| crystal | space group | functional | m*_DOS,e [m_0] | minimum directional electron effective mass [m_0] | m*e along the heaviest axis [m_0] | energy separation to the next conduction band at the CBM [eV] | hole DOS mass [m_0] | minimum eigenvalue of the hole effective-mass tensor [m_0] |
|---|---|---|---|---|---|---|---|---|
| AgZn2GaTe4 | I-42m | r2SCAN+rVV10 | 0.10 | 0.11 | 0.11 | 1.12 | 0.91 | 0.51 |
| BaZnO2 | P3_121 | DFT-r2SCAN | 0.40 | 0.38 | 0.42 | 1.59 | 4.78 | 3.86 |